First-principles data

Ta2Nb (Fmmm); r²SCAN; ΔH_f 0.00 eV atom⁻¹
tetragonal silicon disulfide; r²SCAN; ΔH_f -0.74 eV atom⁻¹ [experiment: SiS2 (Ibam): formation enthalpy = -250.6 kJ/mol (298 K)]
OsMgB4 (Pbam); r²SCAN; ΔH_f -0.19 eV atom⁻¹
CaGe4Sb3Te2 (R-3m); r²SCAN; ΔH_f -0.14 eV atom⁻¹